InGa2Sn in Fm-3m by PET-OMAD-S (machine-learned potential) (remark: without LO-TO splitting) -> highest-frequency Γ mode without LO–TO splitting 103 cm-1
MgCdO2 in R3m, at 4 GPa by DFT-PBEsol (remark: without LO-TO splitting) -> highest-frequency Γ mode without LO–TO splitting 581 cm-1